crystal  symmetry  functional  result
BaAg2Zn  R-3m  r²SCAN  nearest neighbours (Ag–Zn) 2.72 Å; nearest neighbours (Ba–Ag) 3.34 Å
Cs2Sn2Sb2Te  C2/m, monoclinic  r²SCAN+rVV10  nearest neighbours (Sn–Sb) 2.92 Å; nearest neighbours (Sn–Te) 2.94 Å; nearest neighbours (Cs–Te) 3.73 Å